DFT results

[DFT-r2SCAN] MgRhNiIn in F-43m, (110) surface, 6.6 Å film: mean distance to the nearest neighbour = 2.600 Å, distance between the film's outermost nuclei = 4.680 Å, shortest distance between two atoms = 2.480 Å